tetragonal La3Si2 [#127], at the lattice parameters of Pu3Si2 by DFT (PBEsol) (remark: without LO-TO splitting) → highest phonon wavenumber at q = 0 (without LO–TO splitting) 447 cm⁻¹
orthorhombic As2CsNa4Rb [#25] by MACE-MPA-0 (machine-learned potential) (remark: without LO-TO splitting) → highest phonon wavenumber at q = 0 (without LO–TO splitting) 200 cm⁻¹
rhombohedral Cd3PbSeTe3 [#160] by PET-OMAD-S (machine-learned potential) (remark: without LO-TO splitting) → highest phonon wavenumber at q = 0 (without LO–TO splitting) 173 cm⁻¹
cubic Co2PbV [#225] by DFT (PBEsol) (remark: without LO-TO splitting) → highest phonon wavenumber at q = 0 (without LO–TO splitting) 201 cm⁻¹
ScPd8 [I4/mmm] by SevenNet-0 (machine-learned potential) (remark: without LO-TO splitting) → highest phonon wavenumber at q = 0 (without LO–TO splitting) 166 cm⁻¹
CsHg2AlTe4 [I222] by PET-OMat-S (machine-learned potential) (remark: without LO-TO splitting) → highest phonon wavenumber at q = 0 (without LO–TO splitting) 298 cm⁻¹
cubic AlCo4W [#216] by DFT (PBEsol) (remark: without LO-TO splitting) → highest phonon wavenumber at q = 0 (without LO–TO splitting) 432 cm⁻¹
orthorhombic Al5Ru6Ta [#65] by MACE-MPA-0 (machine-learned potential) (remark: without LO-TO splitting) → highest phonon wavenumber at q = 0 (without LO–TO splitting) 333 cm⁻¹
rhombohedral F6FeLi [#148] by DFT (PBEsol) (remark: without LO-TO splitting) → highest phonon wavenumber at q = 0 (without LO–TO splitting) 712 cm⁻¹
triclinic C5H4N2O3Te2 [#2] by rVV10 (remark: doubtful: the cell isn't fully relaxed; without LO-TO splitting) → highest phonon wavenumber at q = 0 (without LO–TO splitting) 3503 cm⁻¹
Rb2CaHgF6 [Fm-3m] by PET-MAD-S 1.6 (machine-learned potential) (remark: without LO-TO splitting) → highest phonon wavenumber at q = 0 (without LO–TO splitting) 487 cm⁻¹
monoclinic Ag2MnSb2Te6 [#12] by DFT (PBEsol) (remark: without LO-TO splitting) → highest phonon wavenumber at q = 0 (without LO–TO splitting) 212 cm⁻¹
ScAuTe2 [R-3m] by HSE06 hybrid DFT (remark: without LO-TO splitting) → highest phonon wavenumber at q = 0 (without LO–TO splitting) 209 cm⁻¹
TiTaPt2AlCu3 [Pmm2] by EAM (force field) (remark: doubtful: it relaxed to a cell whose proportions differ from the given one's by over 8%; without LO-TO splitting) → highest phonon wavenumber at q = 0 (without LO–TO splitting) 311 cm⁻¹
RbCaSbBr6 [P312] by DFT (PBEsol) (remark: without LO-TO splitting) → highest phonon wavenumber at q = 0 (without LO–TO splitting) 214 cm⁻¹
Sc5Pt4Sn [P4/mmm] by PET-OMat-S (machine-learned potential) (remark: without LO-TO splitting) → highest phonon wavenumber at q = 0 (without LO–TO splitting) 267 cm⁻¹
TaAu [Cmme] by MACE-MPA-0 (machine-learned potential) (remark: without LO-TO splitting) → highest phonon wavenumber at q = 0 (without LO–TO splitting) 138 cm⁻¹
tetragonal AlNb2W [#123] by optPBE-vdW (remark: without LO-TO splitting) → highest phonon wavenumber at q = 0 (without LO–TO splitting) 296 cm⁻¹
tetragonal AgBaPb6 [#123] by DFT (PBEsol) (remark: without LO-TO splitting) → highest phonon wavenumber at q = 0 (without LO–TO splitting) 109 cm⁻¹
trigonal Pt2RuSi5Ti [#156] by PET-OMat-S (machine-learned potential) (remark: without LO-TO splitting) → highest phonon wavenumber at q = 0 (without LO–TO splitting) 328 cm⁻¹
Ag6Cu2Zn [Fmmm] by PET-OMat-S (machine-learned potential) (remark: without LO-TO splitting) → highest phonon wavenumber at q = 0 (without LO–TO splitting) 172 cm⁻¹
tetragonal AlAs5Ga4 [#82], (001)-plane biaxial strain: +1.5% by GFN1-xTB (tight binding) (remark: without LO-TO splitting) → highest phonon wavenumber at q = 0 (without LO–TO splitting) 309 cm⁻¹
tetragonal GaNiSc2 [#123] by DFT (PBEsol) (remark: without LO-TO splitting) → highest phonon wavenumber at q = 0 (without LO–TO splitting) 263 cm⁻¹
orthorhombic Nb2Ta5Ti [#44] by MACE-MPA-0 (machine-learned potential) (remark: without LO-TO splitting) → highest phonon wavenumber at q = 0 (without LO–TO splitting) 195 cm⁻¹
La2Cu4P3 [I-4m2] by r2SCAN meta-GGA (remark: without LO-TO splitting) → highest phonon wavenumber at q = 0 (without LO–TO splitting) 356 cm⁻¹
tetragonal AlPt4 [#87] by EAM (force field) (remark: without LO-TO splitting) → highest phonon wavenumber at q = 0 (without LO–TO splitting) 274 cm⁻¹
cubic CoIrScSn [#216] by DFT (PBEsol) (remark: without LO-TO splitting) → highest phonon wavenumber at q = 0 (without LO–TO splitting) 258 cm⁻¹
Ba2Ag2O2Se [Immm] by DFT (PBEsol) (remark: without LO-TO splitting) → highest phonon wavenumber at q = 0 (without LO–TO splitting) 305 cm⁻¹
monoclinic Ni8Sn3 [#12] by r2SCAN meta-GGA (remark: without LO-TO splitting) → highest phonon wavenumber at q = 0 (without LO–TO splitting) 256 cm⁻¹
orthorhombic Fe7Ni [#65] by PET-OMat-S (machine-learned potential) (remark: without LO-TO splitting) → highest phonon wavenumber at q = 0 (without LO–TO splitting) 305 cm⁻¹
C10H12N2 [Cc] by r2SCAN+D3(BJ) (remark: without LO-TO splitting) → highest phonon wavenumber at q = 0 (without LO–TO splitting) 3190 cm⁻¹
hexagonal C2GaMo3 [#194] by HSE06 hybrid DFT (remark: without LO-TO splitting) → highest phonon wavenumber at q = 0 (without LO–TO splitting) 681 cm⁻¹